* one Sc atom on free-standing monolayer 1T-TiS2 with one S vacancy in the upper face, at the transition state for passing through: r2SCAN+rVV10 Bader charge of Sc 1.74 e
* decomposition of Si3H8* to SiH3SiH2* + SiH3* on acac-covered Co/Si-terminated CoSi(100) at 2.6 acac/nm², 1.56 nm² cell, acac: acetylacetonate: r2SCAN+rVV10//rev-vdW-DF2 (remark: the same calculation in rev-vdW-DF2 missed its lab check on clean surfaces' barriers; an adsorbate has partly split; it may split as it lands; the slab's lower magnetic state isn't used) activation barrier from the adsorbed reactant 1.09 eV
* Os (P63/mmc), isolated 1.08 nm thick (0001) slab, 5 atomic planes, ordered array of 7.7 Cl adatoms per nm² on the upper surface, at 300 K, current flow in the [11-20] direction: RPBE on rescaled r2SCAN geometries (remark: not checked against measurements; the adsorbed atoms are so close that they probably repel and overlap) ballistic conductance per width 15.2 G₀/nm, ballistic conductance per cross-sectional area 1.08 ×10¹⁵ S/m², ratio to the bulk's ballistic conductance per area 0.926, ratio to the bulk's conductivity (at the same constant relaxation time) 0.640, ratio to the clean film's ballistic conductance (along the same crystal direction) 0.695
* molybdenite (MoS2) (P63/mmc), C_S–Re_Mo, 2H polytype, at the measured lattice, charge -1, Cs symmetry, local vibrational mode: the 2nd highest of 3: r2SCAN share of the mode's kinetic energy (on the defect's C) 0.94, angle of the motion from the c axis (for the defect's C) 88 degrees
* amorphous InGaZnO4 of low density (5.53 g/cm³), In atom (neighbours O at 2.09, 2.10, 2.23 and 2.31 Å; nearest metal In at 3.10 Å; 1.72 Å from the defect) with the most spin in its sphere at an O vacancy holding one H (charge 0; as H on metal; the missing O was bonded to 2 In and 1 Ga; nearest metals In at 1.7 Å, In at 2.1 Å, Ga at 2.9 Å, Zn at 3.0 Å and Ga at 3.1 Å): r2SCAN (remark: not checked against measurements; a learned potential made the glass; it may ionize in a larger cell; this method's Ga and In couplings were 30 to 70% too small in two measured radicals; the isotropic part lacks core polarization; this form is never the stable one in HSE06) isotropic ¹¹⁵In hyperfine coupling 4449 MHz, principal ¹¹⁵In hyperfine value (smallest in size) 4356 MHz, principal ¹¹⁵In hyperfine value (middle in size) 4360 MHz, principal ¹¹⁵In hyperfine value (largest in size) 4631 MHz
* alpha-quartz GeO2, B diffusing interstitially, path: the lowest for long-range travel along one line, charge +3: r2SCAN (remark: depends on the cell's size; not checked against measurements) migration barrier 0.68 eV
* an O vacancy with added H near the interface of monoclinic HfO2(001) on amorphous SiO2, 5.9 Å into the monoclinic HfO2 from interface 1: HSE06 (remark: one site in one model) net spin moment (charge state 0) 1 μB, length of the H atom's shortest bond, to Hf (charge state 0) 2.096 Å, intrinsic atomic orbital (IAO) charge of the H atom (charge state 0) -0.32 e, largest Hirshfeld spin of one atom, on Hf (charge state 0) 0.39 μB
* pristine W(110), N atom (in H3N2; bonded to 2 H and N, and to W of the surface) of the adsorbed product of the step N2H4 → NHNH2* + H* (N2H4 dissociates at a bond to H), surface coverage 0.88 nm⁻²: PBEsol ΔSCF on r2SCAN+rVV10 geometries (remark: its lab check passed, but had no case like this; the product may have lower forms) core-level N 1s binding energy (from the Fermi level, calibrated to one measured line) 400.67 eV
* amorphous In-Ga-Zn oxide (In:Ga:Zn = 10:1:1), O atom (neighbours Ga at 1.84 Å (which has 4 O), Zn at 1.87 Å (4 O), In at 2.12 Å (5 O); 3.91 Å from the defect) at an O vacancy holding one H (charge -1; as H on metal; the missing O was bonded to 2 In and 1 Ga; nearest metals In at 1.6 Å, In at 2.1 Å, Ga at 2.4 Å, Zn at 3.6 Å and In at 3.9 Å): r2SCAN (remark: not checked against measurements; a learned potential made the glass; it may ionize in a larger cell; metals trap two of the electrons, and in HSE06 such forms are almost never as stable as charge +1; without the cell's charged background, about 0.2 eV higher per unit of positive charge; with the core hole its sign may differ) initial-state O 1s binding-energy shift (relative to its element's mean in the defect-free film) -0.15 eV, initial-state O 1s binding-energy shift (relative to the same atom without the defect) -0.60 eV
* acid dissociation [Cr(CH3N5)(OH)(H2O)4]²⁺ ⇌ [Cr(CH3N5)(OH)2(H2O)3]⁺ + H⁺ in water, ligand, in any protonation state: 5-aminotetrazolate: ωB97M-V/SMD//B3LYP-D4 with 12 explicit outer waters (remark: this method missed its lab check; the method's mean absolute error on like measurements is 1.6 log units) pKa at 25 °C 6.2, standard Gibbs energy of reaction at 25 °C 35.1 kJ/mol
* β-Ga2O3, Re_Ga, charge +2, spin 1, on the Ga site with 6 O at a mean 2.00 Å, about C1 symmetry, nucleus: Ga with 6 O at 1.90 to 2.19 Å, 3.18 Å from the atom with the most spin: r2SCAN on HSE06 geometries quadrupole coupling eQVzz/h of ⁶⁹Ga 13.0 MHz, net spin on the atom (in its Voronoi cell) 0.009 electrons
* bilayer of H-MoSeTe (Te-Mo-Se from the bottom) on H-MoSeTe (Se-Mo-Te from the bottom) in AbA CbC stacking, sites labeled bottom to top, uppercase for anions and lowercase for cations: rev-vdW-DF2 (remark: not checked against measurements) valence band maximum relative to the vacuum above -5.715 eV, conduction band minimum relative to the vacuum above -4.519 eV
* polar orthorhombic (Pca21) Hf0.25Zr0.75O2 with La on 12.5% of the cation sites and compensating vacancies on 3.12% of the O sites, stress-free, one quasi-random Zr21Hf7La4O62 cell: LDA (remark: not checked against measurements; the polar phase is strongly distorted) Hill bulk modulus 213 GPa, Hill shear modulus 85 GPa
* bixbyite Y2O3, Si_Y, at the Y site with 6 O neighbors (average distance 2.28 Å), spin moment 0 μB in the -1 charge state and 1 μB in the -2 charge state, with the -1 charge state in a metastable structure: HSE06 (remark: it has rearranged away from the named sites; such barriers missed their lab check, and real ones can be far lower) classical capture barrier from the configuration-coordinate curves (electron capture at charge -1) 0.01 eV, Marcus capture barrier (electron capture at charge -1) 0.01 eV
* gas-phase ion-pair formation e⁻ + P(NEt2)2(OH) → P(NEt2)(OH)⁻ + NEt2⁺ (rearranged) + e⁻: ωB97M-V//ωB97X-D3(BJ) (remark: not checked against measurements) thermochemical threshold energy at 0 K 7.58 eV
* monoclinic HfO2 (P21/c), Mg on Hf's site next to Si on Hf's site, charge -1, spin 1/2, about C1 symmetry, nucleus: Si with 5 O at 1.67 to 1.84 Å, part of the defect, 1.72 Å from the atom with the most spin: HSE06 (remark: this charge is never the stable one) net spin on the atom (in its Voronoi cell) -0.004 electrons, net s spin on the atom (in its PAW sphere) -0.003 electrons, net p spin on the atom (in its PAW sphere) -0.004 electrons, net d spin on the atom (in its PAW sphere) 0.001 electrons
* pristine (101) facet of anatase TiO2, adsorbed product of the step AlMe2* → AlMe* + Me* (earlier: AlMe3 monomer dissociates at its bond to Me), surface coverage 0.86 nm⁻²: r2SCAN on r2SCAN+rVV10 geometries (remark: the product may have lower forms) shift of the vacuum level by the adsorbate (relative to the adsorbate-free surface) -0.10 eV
* wurtzite-structure ZnO with 8.33% of its cation sites occupied by Cd, ε = +1% (biaxial), (0001) film, Zn44Cd4O48 SQS supercell, collective wurtzite-to-wurtzite inversion via the layered-hexagonal geometry: HSE06 on r2SCAN+rVV10 geometries (remark: not checked against measurements) switching barrier 229.9 meV per formula unit
* 4H-SiC, Si_C–F_i, h configuration on the C sublattice, M(q = 0) = 1 μ_B, M(q = -1) = 0 μ_B: r2SCAN (remark: one charge is never the lowest (negative U); this method missed its lab check) transition level above valence band (0/-1) 0.88 eV, transition level below conduction band (0/-1) 1.73 eV
* clean m-ZrO2(-111), reaction Zr(tfac)4* + 4 H* (on O) → Zr vacancy holding 4 H + Zr(tfac)4(g) (tfac = trifluoroacetylacetonate) at a top Zr atom (originally bonded to 6 O), 1.33 nm² slab cell: RPBE//r2SCAN+rVV10 (remark: not checked against measurements; a state may be metastable; crowded by its periodic images) desorption energy of the etch product -0.89 eV
* Sc_Mg + V_Mg co-doped rocksalt MgO (4 and 2 per 16 f.u.), lowest-energy configuration found, zero stress, SG C2/m, pseudocubic a ≤ b ≤ c, single-domain, 0 K, strain held fixed: r2SCAN+rVV10 with PBEsol's Born charges and ε∞ (remark: this method missed its lab check; r2SCAN+rVV10 misses the rise in permittivity seen in real (Be,Mg)O films) lowest principal static permittivity 11.7, middle principal static permittivity 12.3, highest principal static permittivity 15.0
* interstitial O near the interface of amorphous Al2O3 on amorphous InGaZn4O7, 0.1 Å into the amorphous Al2O3 from interface 1, bonded to 2 O at charge +2, bonded to 2 Al + 3 Zn at charge -2: HISS (remark: one site in one model; not converged with the cell's size; its depth differs with its charge; the same calculation in HSE06 missed its lab check) effective correlation energy U (charge +1) -0.15 eV
* amorphous In-Ga-Zn oxide (In:Ga:Zn = 2:1:1), In atom (with a share of the trapped electrons; neighbours O at 2.06, 2.14 and 2.16 Å; nearest metal Ga at 2.66 Å; 1.77 Å from the defect) at an O vacancy with one H 2.3 Å away (charge -1; as H on metal; the missing O was bonded to 1 In, 1 Ga and 1 Zn; the metals nearest to the vacant site are Ga at 1.6 Å, In at 1.8 Å, Zn at 2.6 Å, Zn at 2.9 Å and Ga at 3.4 Å): HSE06 ΔSCF on r2SCAN geometries (remark: not checked against measurements; a learned potential made the glass; metals trap two of the electrons, and in HSE06 such forms are almost never as stable as charge +1; without the cell's charged background, about 0.2 eV higher per unit of positive charge) core-level In 3d binding-energy shift (relative to its element's mean in the defect-free film) -0.46 eV
* pristine β-Si3N4(0001), surface Si atom (bonded to 3 N, and to N of the adsorbate; 0.2 Å below the adsorbate-free surface's top heavy atom; Si-N 1.63 to 1.79 Å, Si-adsorbate N 1.85 Å) beside intact adsorbed Sn(NMe2)4, surface coverage 0.67 nm⁻²: r2SCAN ΔSCF on r2SCAN+rVV10 geometries (remark: its lab check passed, but had no case like this; the surface is metastable, as it has a lower form) core-level Si 2p3/2 binding energy (from the vacuum level of the adsorbate-free surface, calibrated to one measured line) 106.88 eV, core-level Si 2p3/2 binding-energy shift (relative to the substrate's own line) 0.07 eV, initial-state part of the Si 2p3/2 shift (relative to the substrate's own line) 0.11 eV, final-state (screening) part of the Si 2p3/2 shift (relative to the substrate's own line) -0.04 eV